{"formula": "Ta4Nb3W", "sg": "Pmna", "xc": "r²SCAN", "states at the Fermi level per eV per atom of its element (Ta 5d)": 1.04, "states at the Fermi level per eV per atom of its element (Nb 4d)": 0.95, "states at the Fermi level per eV per atom of its element (W 5d)": 0.75}